Task: estimate the HSE06 result for a sulfur-on-selenium substitution (S<sub>Se</sub>) in scandium selenide (Sc<sub>2</sub>Se) (#194) (substituted fraction x = 1/8) (remark: doubtful: the cells may differ in a second way, such as a distortion that only some of them made, so their differences needn't come from the stated change).
Answer: DOS within ~0.4 eV of E<sub>F</sub> 0.877 states/eV per atom

Q: What does r2SCAN give for a neutral aluminum-site vacancy (V<sub>Al</sub>) (site 1 of 4) in Ag-Al compound AgAl<sub>7</sub> (#123) (32-atom host supercell)?
A: The DOS within ~0.4 eV of E<sub>F</sub> is 0.363 states/eV per atom.

Q: What does HSEsol give for a neutral interstitial hydrogen atom (H<sub>i</sub>) in Zr<sub>6</sub>B<sub>2</sub>CS<sub>3</sub> (#2) (36-atom host supercell)?
A: The DOS within ~0.4 eV of E<sub>F</sub> is 0.260 states/eV per atom.

Task: estimate the HSE06 result for a neutral antimony-site vacancy (V<sub>Sb</sub>) (4-fold site) in lanthanum iridium rhodium antimonide (LaIrRhSb<sub>2</sub>) (#129) (30-atom host supercell).
Answer: DOS within ~0.4 eV of E<sub>F</sub> 0.527 states/eV per atom

Q: What does r2SCAN give for a neutral interstitial helium atom (He<sub>i</sub>) in Ti-Mo-Au-Al compound TiMoAuAl (#47) (32-atom host supercell)?
A: The DOS within ~0.4 eV of E<sub>F</sub> is 0.519 states/eV per atom.

Q: What does PBEsol give for a neutral Si interstitial in La2CoSi (R3m) (28-atom cell)?
A: The DOS within ~0.4 eV of E<sub>F</sub> is 1.141 states/eV per atom.

Task: estimate the r2SCAN result for Pd substituting for Al (next to 8 Al and 4 Rh) in Rh2Al5 (P63/mmc) (1 in 20).
Answer: DOS within ~0.4 eV of E<sub>F</sub> 0.296 states/eV per atom

Q: What does r2SCAN+rVV10 give for a neutral scandium-site vacancy (V<sub>Sc</sub>) in Sc-Pt-Al compound ScPt<sub>3</sub>Al<sub>2</sub> (#194) (48-atom host supercell)?
A: The DOS within ~0.4 eV of E<sub>F</sub> is 0.289 states/eV per atom.